Calculated properties

## BiPS₄ [Ibca]
r2SCAN+rVV10 results
formation energy per atom: -0.39 eV atom⁻¹

## YPdSn [Pnma]
r²SCAN results
formation energy per atom: -0.99 eV atom⁻¹

## Ba₃Sr₃Bi₂N₂ [P6₃/mmc]
r2SCAN+rVV10 results
formation energy per atom: -1.09 eV atom⁻¹

## Hf3Pd4Si4 [Immm]
r²SCAN results
formation energy per atom: -0.85 eV atom⁻¹

## CrPSe₃ [C2/m]
r2SCAN+rVV10 results
formation energy per atom: -0.45 eV atom⁻¹

## Zr₂ON₂ [Ibca]
r2SCAN+rVV10 results
formation energy per atom: -2.45 eV atom⁻¹

## SrPtGe₂ [Immm]
r²SCAN results
formation energy per atom: -0.76 eV atom⁻¹

## NbGeAs [P4/nmm]
r²SCAN results
formation energy per atom: -0.51 eV atom⁻¹

## Sr₄MoO₆ [R3̄c]
r²SCAN results
formation energy per atom: -2.78 eV atom⁻¹

## Cs₂IrOCl₅ [I4mm]
r²SCAN results
formation energy per atom: -1.44 eV atom⁻¹

## Sc₅SiTe₅ [C2/m]
r2SCAN+rVV10 results
formation energy per atom: -1.31 eV atom⁻¹

## LuAgSe₂ [P2₁2₁2₁]
HSE results
formation energy per atom: -1.35 eV atom⁻¹